{"compound": "RbInSnCl4", "space_group": "#107", "method": "r2SCAN+rVV10", "ΔEf [eV per atom]": -1.40}
{"compound": "TaMoCo4", "space_group": "#164", "method": "r2SCAN meta-GGA", "ΔEf [eV per atom]": -0.02}
{"compound": "Pd3Zn4", "space_group": "R-3m", "method": "r2SCAN meta-GGA", "ΔEf [eV per atom]": -0.45}
{"compound": "HfCoC", "space_group": "P-62m", "method": "r2SCAN meta-GGA", "ΔEf [eV per atom]": -0.35}